Computed values

At the B2GP-PLYP-D3(BJ)//ωB97X-D3(BJ) level, the gas-phase dissociative electron attachment e⁻ + c-C4H7F → C4H6F⁻ (SMILES F[C]1CCC1) + H (parent molecule: fluorocyclobutane) (remark: not checked against measurements) shows a thermodynamic energy threshold E_thr at 0 K of 3.86 eV. At the ωB97M-V/SMD//B3LYP-D4 with 12 explicit outer waters level, aqueous [Ti(SO3)(OH)2(H2O)2] (octahedral, singlet, ligand bound by 2 O; ligand, in any protonation state: sulfite) shows a total intrinsic atomic orbital (IAO) charge on the outer waters of 0.19 e. At the HSE06 on r2SCAN geometries level, a Ga atom (bonded to 5 O; 3.67 Å from the defect) at interstitial H (charge -1; as H on metal; nearest metals Ga at 1.6 Å, In at 2.7 Å, Zn at 2.8 Å, In at 3.1 Å and Ga at 3.5 Å) in amorphous indium gallium zinc oxide with an atomic ratio of In:Ga:Zn = 2:2:1 (remark: such values missed their lab check; a learned potential made the glass; usually not the lowest form at this charge; includes a lasting rearrangement of the glass) shows a ⁷¹Ga QCC (C_Q) of 11.8 MHz. According to RPBE at r2SCAN's lattice, a defect pair of gold on a lattice site and hydrogen at an interstitial site in Si (q = +1, point group C1) has a d(H–Si) at the defect (64-atom host supercell, 1 k-point) of 1.669 Å. According to r2SCAN, GaAs [F4̄3m] (under [111] uniaxial tensile stress) has a lowest phonon frequency at 15% tensile strain (small-supercell wavevectors, translational modes excluded, negative if imaginary) of 2.12 THz. According to r2SCAN+rVV10, the band of the bend of CH bonded to two C (mixed with the C-C stretch of CH bonded to two C; the 5th highest in wavenumber of 9 such; one mode per cell) at the reacting site after the step OH* + aniline → NHPh* + H2O on hydroxylated m-HfO₂(1̄11) with 2.3 terminal and 2.3 bridging OH groups per nm² (computational cell 1.3 nm² in area) (remark: the product may have lower forms) has a portion of the band attributable to the stated motion of 60 %. According to LAK on r2SCAN geometries, a Ga atom (bonded to 5 O; 2.68 Å from the defect) at an O vacancy holding two H (charge 0; as two H on metals; the missing O was bonded to 3 Ga; nearest metals Ga at 1.6 Å, Ga at 1.8 Å, Ga at 2.7 Å, Ga at 2.8 Å and Ga at 3.4 Å) in amorphous-phase Ga₂O₃ (remark: such values missed their lab check; a learned potential made the glass) has a ⁷¹Ga QCC (C_Q) of 44.6 MHz. According to LDA, P42/nmc-phase HfO₂ whose cation sites are 6.25% Ba and whose O sites are 3.12% vacant, the vacancies compensating the dopant (on a (001) polar-phase template at +2% epitaxial strain, in its own energetically favored orientation, one Hf₃₀Ba₂O₆₂ quasirandom configuration) (remark: not checked against measurements; the tetragonal cell is distorted, and is tetragonal only on average) has a shortest pseudocubic lattice parameter of 4.998 Å, a length of the middle pseudocubic axis of 5.072 Å and a largest pseudocubic lattice parameter of 5.330 Å. According to DD-RSH-CAM, a substitutional manganese impurity at the carbon site in 4H-SiC [P6₃mc] (Wyckoff 2a site, 4-fold coordinated by Si, mean neighbour distance 1.89 Å) (remark: a charge may not be stable; a further charge may be stable; this method missed its lab check) has a lowest stable charge state of -1 e. According to ωB97M-V//ωB97X-D3(BJ), the gas-phase dissociation C2HF5⁺ → CHF2CF2 + F⁺ (parent molecule: pentafluoroethane) (remark: not checked against measurements) has an energy change on dissociation at 0 K of 10.95 eV. According to rev-vdW-DF2, the transition state for diffusion of F into the W(110) surface (1.8 F atoms/nm², between its most stable site up to 2.15 Å deep and that 2.15 to 4.3 Å deep) has a height of the fluorine atom over the uppermost atoms of the pristine surface of -1.99 Å, a distance between F and the closest W atom of 1.98 Å and a F Bader charge of -0.83 e. According to rev-vdW-DF2, gaseous GaC10H24NO, the monomer of Ga2(tBu)4(C2H6NO)2 (C2H6NO has SMILES CN(C)[O-]) (from the crystal with space group P-1, 2 formula units per primitive cell) has a dipole moment μ of 2.12 D. According to r2SCAN+rVV10//rev-vdW-DF2, *N(CH₃)₂ → *CH₃NCH₂ + *H on NbSi₂(101̄2) (Si-terminated) (remark: not checked against measurements) has a reaction energy E_rxn, non-interacting separate adsorbates of 0.28 eV. At the r2SCAN+rVV10//rev-vdW-DF2 level, SiO adsorbed on Al₃Sc(111) exposing both Al and Sc atoms (remark: the same calculation in rev-vdW-DF2 missed its lab check on binding energies) shows a harmonic Gibbs free energy of adsorption at 10 Pa and 200 °C of -1.78 eV, a harmonic Gibbs free energy of adsorption at 10 Pa and 300 °C of -1.54 eV and a harmonic Gibbs free energy of adsorption at 10 Pa and 400 °C of -1.30 eV. At the r2SCAN-D4//PBE0-D3(BJ) level, the gas-phase reaction TiCp2(OMe)2 → TiCp2(OMe) + OMe (remark: not checked against measurements) shows an enthalpy of bond dissociation at 298 K of 285.5 kJ/mol. According to r2SCAN+rVV10, a shorted capacitor of tetragonal (P4mm) PbTiO3 (001) between RuO2-ended SrRuO3(001) electrodes (17 cation planes thick, ending in PbO, cubic perovskite SrRuO3 strained to fit the film, abrupt single-domain model) (remark: not checked against measurements; a band edge is near the Fermi level in r2SCAN+rVV10, so carriers may spill into the film) has an out-of-plane polarization of the mid-film structure, evaluated at zero field of 70.1 μC/cm2 and a D at the film center of 67.7 μC/cm2.